| Compound | Space group | Case | Theory | Remark | Vertical emission energy for recombination of a valence band hole with the defect in charge state +2 [eV] | Franck-Condon photoionization energy for hole release from charge +3 [eV] |
|---|---|---|---|---|---|---|
| monoclinic HfO2 | P21/c | P on O's site, on the O site with 4 Hf neighbours at a mean 2.20 Å, net spin 0 μB at charge +3 and 1 μB at charge +2, in a metastable form at charge +2 | DD-r²SCAN | it has rearranged away from the named sites; one charge is never the lowest (negative U); the host also self-traps holes; such values missed their lab check | 3.72 | 6.04 |